Simulation summary

Q: What does DFT-HSE06 give for MnTiCl6 (R-3)?
A: The strong-absorption onset (α = 10 μm⁻¹) is 3.018 eV, the optical reflectance for 589 nm light is 14.58 %, the index of refraction at 589 nm is 2.235, the imaginary refractive index (589 nm) is 0.000, the index of refraction at 193 nm is 1.800 and the imaginary refractive index (193 nm) is 0.745.

Q: What does DFT-HSE06 give for SnPb5O8 (P-1)?
A: The strong-absorption onset (α = 10 μm⁻¹) is 3.787 eV, the optical reflectance for 589 nm light is 16.06 %, the index of refraction at 589 nm is 2.337, the imaginary refractive index (589 nm) is 0.000, the index of refraction at 193 nm is 1.962 and the imaginary refractive index (193 nm) is 1.561.

Q: What does r2SCAN0+SOC give for the lanthanum molybdenum oxide La2Mo4O15 (P21/c) ((001) in-plane biaxial strain of +1%, no out-of-plane cell relaxation)?
A: The calculated smallest direct gap is 5.746 eV.

Q: What does SevenNet-l3i5 (machine-learned potential) give for Zr6IrSe2 (P-62m)?
A: The volume is 20 A^3/atom.

Task: estimate the r2SCAN+D3(BJ) result for C6H8N2Se2 (P21/c) (remark: doubtful: the k-mesh, or the interpolation on it, may be too coarse).
Answer: lattice parameter along the a axis 3.765 Å and mean first-shell distance ⟨R⟩ for the Se site 2.369 Å

Task: estimate the DFT-r2SCAN result for intermetallic TaMo6Cr (C2/m) (chemically ordered, C2/m).
Answer: average DOS within approximately ±0.4 eV of the Fermi level 0.528 states/eV per atom and E − E(Cmmm ordering) -10.66 meV atom⁻¹

Task: estimate the r2SCAN+D3(BJ) result for the sodium niobium sulfide NaNbS2 (P-6m2) ((0001) in-plane biaxial strain of -3%, no out-of-plane cell relaxation).
Answer: directionally averaged hole effective mass (harmonic mean) 0.707 m0, strain energy per atom 24.78 meV atom⁻¹ and ⟨σ_∥⟩ (tension positive) -8.000 GPa

Task: estimate the DFT-r2SCAN result for the gallium aluminum phosphide Ga2AlP3 (Cm) (Cm configuration, 50% heteroatomic pairs).
Answer: calculated electronic band gap 1.9 eV

Task: estimate the DFT (LDA) result for CaZnCdWO6 (R3).
Answer: CBM effective mass 1.57 m0

Task: estimate the DFT-PBEsol result for the manganese germanide Mn8Ge (I4/mmm).
Answer: average DOS within approximately ±0.2 eV of the Fermi level 1.214 states/eV per atom

Task: estimate the BEEF-vdW result for NbMo2Se2Te4 (P3m1).
Answer: average DOS within approximately ±0.2 eV of the Fermi level 0.573 states/eV per atom

Task: estimate the PET-OMAD-S+D3(BJ) (machine-learned potential) result for O8Se3Te (Pm) (uniaxial strain ε = +1% along [010]).
Answer: strain energy per atom 0.535 meV atom⁻¹ and longitudinal stress in uniaxial tension (+) or compression (−) 1.231 GPa

Q: What does v2-sregTM give for AlMn5Si2 (I4/mmm) (at the lattice parameters of Mn5Ga2Al)?
A: The average DOS within approximately ±0.2 eV of the Fermi level is 0.441 states/eV per atom, the spin polarisation in the vicinity of the Fermi level is -7.12 % and the maximum atom-resolved spin moment is 1.993 μB.

Q: What does EAM (force field) give for intermetallic ZrAuAl (Imma)?
A: The frequency of the lowest Γ-point optical mode (negative values denote imaginary frequencies) is 34.40 cm^-1.

Q: What does DFT-r2SCAN give for intermetallic Ti5Pb (Cmmm)?
A: The mass per unit volume is 6.768 g/cm^3, the mean NN distance is 2.855 Å, the lattice parameter along the a axis is 4.101 Å, the unit cell dimension b is 13.24 Å, the cell length c is 4.036 Å and the avg. NN distance at the Pb site (12 neighbors) is 3.010 Å.

Q: What does vdW-DF give for 2H-NiO3Sr?
A: The CBM effective mass is 1.46 m0.

Task: estimate the MS-PBEl result for Cr3Co (Pm-3n) (on the lattice of Cr3Pd).
Answer: average DOS within approximately ±0.2 eV of the Fermi level 0.980 states/eV per atom, spin polarisation in the vicinity of the Fermi level 23.48 % and maximum atom-resolved spin moment 1.438 μB

Q: What does DFT-r2SCAN give for CoRu2Al2 (Imm2)?
A: The volume is 13 A^3/atom.

Task: estimate the r2SCAN+rVV10 result for the hafnium zirconium vanadium sulfide HfZrVS6 (P312).
Answer: average DOS within approximately ±0.2 eV of the Fermi level 0.508 states/eV per atom, spin polarisation in the vicinity of the Fermi level 98.05 % and maximum atom-resolved spin moment 1.216 μB

Q: What does DFT-HSE06 give for GeHfN2O (I4mm)?
A: The calculated electronic band gap is 1.2 eV.

Task: estimate the PBEsol+D3(BJ) result for BaAgAlF6 (P312) (at 1.5 GPa).
Answer: calculated smallest direct gap 3.012 eV

Q: What does PBEsol+D3(BJ) give for CaPS3 (R-3) (remark: doubtful: it includes the strain energy of another functional's geometry)?
A: The formation enthalpy is -1.2 eV/atom.

Q: What does DFT-PBEsol give for NaP3O4Br2 (Amm2)?
A: The volume is 14 A^3/atom.

Task: estimate the DFT (LDA) result for Sn2As2Te5 (P-3m1) (-1.5% biaxial strain in the (0001) plane).
Answer: calculated smallest direct gap 0.238 eV